Calculated properties

## Gd4SiI5 in C2/m
r²SCAN results
magnetization M: 0.0 μ_B/atom

## BaEr2CoO5 in Immm
r²SCAN+U results
remark: 4f moments left out
magnetization M: 0.0 μ_B/atom

## Pr3Ni4Ga2 in C2/m
r²SCAN results
remark: 4f moments left out
magnetization M: 0.0 μ_B/atom

## HoIn in Pm-3m
GGA-PBEsol results
remark: 4f moments left out
magnetization M: 0.0 μ_B/atom

## CsRu2S2 in I4/mmm
r²SCAN results
magnetization M: 0.0 μ_B/atom

## As2TeSe2 in C2/m
vdW-DF3-opt2 results
magnetization M: 0.0 μ_B/atom

## LiNi2Cu3 in R-3m
r²SCAN results
remark: the magnetic order is undecided
magnetization M: 0.0 μ_B/atom

## Ca2TiO4 in Pbam
HSE results
magnetization M: 0.0 μ_B/atom

## Cu2GeTe2Se in Cc
r²SCAN results
magnetization M: 0.0 μ_B/atom

## Ag8Al in I4/mmm
r²SCAN results
magnetization M: 0.0 μ_B/atom

## Ca8YCr7F40 in P-1
r²SCAN+U results
remark: the magnetic order is undecided
magnetization M: 0.1 μ_B/atom

## Y2Co3Ru3B4 in P6/mmm
r²SCAN results
magnetization M: 0.0 μ_B/atom